## CsTl3Br4 (cesium thallium bromide) (space group Pm-3m)
r²SCAN+rVV10 results
rigidity modulus: 6 GPa
modulus of elasticity: 17 GPa